Simulation summary

We ran r2SCAN on an O vacancy with one H 2.4 Å away (charge 0; as H on metal; the missing O was bonded to 1 Ga and 2 Zn; the metals nearest to the vacant site are Zn at 1.6 Å, Ga at 1.8 Å, Ga at 2.7 Å, Zn at 2.9 Å and Zn at 3.4 Å) in amorphous In-Ga-Zn oxide (In:Ga:Zn = 1:3:6) (remark: not checked against measurements; a learned potential made the glass; this form is never the stable one in HSE06) and found that its standard deviation of the whole ESR pattern from In, Ga and H hyperfine splittings is 43.1 mT, its standard deviation of the whole ESR pattern from In, Ga and H hyperfine splittings (without the nucleus that adds most) is 10.4 mT and its participation ratio of the spin (as a share of a cell of about 150 atoms) is 0.058. We ran r2SCAN on an O vacancy (charge +1; the missing O was bonded to 2 In and 1 Ga; nearest metals Ga at 1.8 Å, In at 2.1 Å, In at 2.3 Å, In at 3.2 Å and Ga at 3.3 Å) in a-InGaO (In:Ga = 2:1) (remark: not checked against measurements; a learned potential made the glass; the structure isn't a minimum in HSE06; it may ionize in a larger cell; this form is never the stable one in HSE06) and found that its standard deviation of the whole ESR pattern from In, Ga and H hyperfine splittings is 102.1 mT, its standard deviation of the whole ESR pattern from In, Ga and H hyperfine splittings (without the nucleus that adds most) is 71.1 mT and its participation ratio of the spin (as a share of a cell of about 180 atoms) is 0.069. When an O vacancy with one H 2.5 Å away (charge 0; as H on metal; the missing O was bonded to 2 Ga and 1 Zn; the metals nearest to the vacant site are Ga at 1.7 Å, Ga at 1.8 Å, Zn at 2.4 Å, Ga at 2.9 Å and Ga at 3.1 Å) in a-GaZnO (Ga:Zn = 5:1) is calculated with HSE06 on r2SCAN geometries (remark: not checked against measurements; a learned potential made the glass; this form is never the stable one in HSE06), the standard deviation of the whole ESR pattern from In, Ga and H hyperfine splittings is 50.3 mT, the standard deviation of the whole ESR pattern from In, Ga and H hyperfine splittings (without the nucleus that adds most) is 21.5 mT and the participation ratio of the spin (as a share of a cell of about 170 atoms) is 0.040. When an O vacancy holding one H (charge 0; as H on metal; the missing O was bonded to 3 In and 1 Zn; nearest metals Zn at 1.8 Å, In at 1.9 Å, In at 2.3 Å, In at 2.3 Å and Ga at 3.5 Å) in InGaZnO<sub>4</sub> with an amorphous structure is calculated with HSE06 on r2SCAN geometries (remark: not checked against measurements; a learned potential made the glass; it may ionize in a larger cell; this form is never the stable one in HSE06), the standard deviation of the whole ESR pattern from In, Ga and H hyperfine splittings is 465.8 mT, the standard deviation of the whole ESR pattern from In, Ga and H hyperfine splittings (without the nucleus that adds most) is 50.6 mT and the participation ratio of the spin (as a share of a cell of about 170 atoms) is 0.038. When an O vacancy with one H 3.0 Å away (charge 0; as H on metal; the missing O was bonded to 3 Ga; the metals nearest to the vacant site are Ga at 1.2 Å, Ga at 1.8 Å, Ga at 2.5 Å, Ga at 3.1 Å and Ga at 3.2 Å) in Ga<sub>2</sub>O<sub>3</sub> with an amorphous structure is calculated with r2SCAN (remark: not checked against measurements; a learned potential made the glass; this form is never the stable one in HSE06), the standard deviation of the whole ESR pattern from In, Ga and H hyperfine splittings is 93.3 mT, the standard deviation of the whole ESR pattern from In, Ga and H hyperfine splittings (without the nucleus that adds most) is 16.3 mT and the participation ratio of the spin (as a share of a cell of about 180 atoms) is 0.034. When an O vacancy holding one H (charge 0; as H on metal; the missing O was bonded to 4 Zn; nearest metals Zn at 2.0 Å, Zn at 2.0 Å, Zn at 2.1 Å, Zn at 2.3 Å and Zn at 3.5 Å) in a-GaZnO (Ga:Zn = 1:5) is calculated with HSE06 on r2SCAN geometries (remark: not checked against measurements; a learned potential made the glass; it may ionize in a larger cell; this form is never the stable one in HSE06), the standard deviation of the whole ESR pattern from In, Ga and H hyperfine splittings is 1.2 mT, the standard deviation of the whole ESR pattern from In, Ga and H hyperfine splittings (without the nucleus that adds most) is 0.6 mT and the participation ratio of the spin (as a share of a cell of about 150 atoms) is 0.045. We ran HSE06 on r2SCAN geometries on an O vacancy (charge +1; the missing O was bonded to 2 In, 1 Ga and 1 Zn; nearest metals Zn at 1.9 Å, Ga at 2.0 Å, In at 2.5 Å, In at 2.7 Å and Ga at 3.2 Å) in amorphous In-Ga-Zn oxide (In:Ga:Zn = 4:1:1) (remark: not checked against measurements; a learned potential made the glass; the structure isn't a minimum in HSE06; this form is never the stable one in HSE06) and found that its standard deviation of the whole ESR pattern from In, Ga and H hyperfine splittings is 48.9 mT, its standard deviation of the whole ESR pattern from In, Ga and H hyperfine splittings (without the nucleus that adds most) is 6.7 mT and its participation ratio of the spin (as a share of a cell of about 170 atoms) is 0.042. When an O vacancy (charge +1) in a-InGaO (In:Ga = 1:1) is calculated with LAK on r2SCAN geometries (remark: not checked against measurements; a learned potential made the glass; such forms are almost never the stable ones; some sites may ionize in a larger cell; some sites aren't minima in HSE06), the standard deviation of the whole ESR pattern from In, Ga and H hyperfine splittings (mean over 27 sites) is 220.5 mT, the standard deviation of the whole ESR pattern from In, Ga and H hyperfine splittings (lowest of 27 sites) is 48.1 mT, the standard deviation of the whole ESR pattern from In, Ga and H hyperfine splittings (highest of 27 sites) is 806.5 mT and the scatter (1σ) of the standard deviation of the whole ESR pattern from In, Ga and H hyperfine splittings (over 27 sites) is 200.3 mT. When an O vacancy holding one H (charge 0; as H on metal; the missing O was bonded to 1 In, 1 Ga and 2 Zn; nearest metals Ga at 1.6 Å, In at 2.0 Å, Zn at 2.6 Å, Zn at 2.7 Å and Zn at 2.7 Å) in amorphous 5:1:6 indium-gallium-zinc oxide is calculated with LAK on r2SCAN geometries (remark: not checked against measurements; a learned potential made the glass; it may ionize in a larger cell; this form is never the stable one in HSE06), the standard deviation of the whole ESR pattern from In, Ga and H hyperfine splittings is 173.1 mT, the standard deviation of the whole ESR pattern from In, Ga and H hyperfine splittings (without the nucleus that adds most) is 51.4 mT and the participation ratio of the spin (as a share of a cell of about 160 atoms) is 0.061. We ran r2SCAN on an O vacancy with one H 3.0 Å away (charge 0; as H on metal; the missing O was bonded to 2 In, 1 Ga and 1 Zn; the metals nearest to the vacant site are In at 1.9 Å, In at 2.0 Å, In at 2.6 Å, In at 2.9 Å and In at 3.4 Å) in amorphous 2:3:1 indium-gallium-zinc oxide (remark: not checked against measurements; a learned potential made the glass; the structure isn't a minimum in HSE06; this form is never the stable one in HSE06) and found that its standard deviation of the whole ESR pattern from In, Ga and H hyperfine splittings is 225.8 mT, its standard deviation of the whole ESR pattern from In, Ga and H hyperfine splittings (without the nucleus that adds most) is 97.0 mT and its participation ratio of the spin (as a share of a cell of about 170 atoms) is 0.053. When an O vacancy holding one H (charge 0; as H on metal; the missing O was bonded to 2 In and 1 Zn; nearest metals In at 2.1 Å, In at 2.2 Å, Zn at 2.8 Å, In at 3.5 Å and Zn at 3.7 Å) in a-InZnO (In:Zn = 2:1) is calculated with r2SCAN (remark: not checked against measurements; a learned potential made the glass; it may ionize in a larger cell; this form is never the stable one in HSE06), the standard deviation of the whole ESR pattern from In, Ga and H hyperfine splittings is 497.5 mT, the standard deviation of the whole ESR pattern from In, Ga and H hyperfine splittings (without the nucleus that adds most) is 29.3 mT and the participation ratio of the spin (as a share of a cell of about 170 atoms) is 0.035. When an O vacancy with one H 3.1 Å away (charge 0; as H on metal; the missing O was bonded to 2 In and 2 Ga; the metals nearest to the vacant site are Zn at 2.2 Å, In at 2.2 Å, In at 2.3 Å, In at 2.5 Å and Ga at 3.6 Å) in amorphous 3:2:1 indium-gallium-zinc oxide is calculated with r2SCAN (remark: not checked against measurements; a learned potential made the glass; it may ionize in a larger cell; this form is never the stable one in HSE06), the standard deviation of the whole ESR pattern from In, Ga and H hyperfine splittings is 339.0 mT, the standard deviation of the whole ESR pattern from In, Ga and H hyperfine splittings (without the nucleus that adds most) is 58.4 mT and the participation ratio of the spin (as a share of a cell of about 170 atoms) is 0.074. When interstitial H (charge 0; with a neutral H atom or a hole on O) in amorphous In-Zn oxide (In:Zn = 5:1) is calculated with HSE06 on r2SCAN geometries (remark: not checked against measurements; a learned potential made the glass; such forms are almost never the stable ones; most sites ionize in HSE06), the standard deviation of the whole ESR pattern from In, Ga and H hyperfine splittings (mean over 4 sites) is 33.0 mT, the standard deviation of the whole ESR pattern from In, Ga and H hyperfine splittings (lowest of 4 sites) is 21.7 mT, the standard deviation of the whole ESR pattern from In, Ga and H hyperfine splittings (highest of 4 sites) is 51.4 mT and the scatter (1σ) of the standard deviation of the whole ESR pattern from In, Ga and H hyperfine splittings (over 4 sites) is 12.8 mT.